{"compound": "Mo2SeS3", "system": "sheet, -0.8% biaxial strain in its plane", "method": "HSE06@PBE", "theoretical VBM–CBM gap [eV]": 2.2}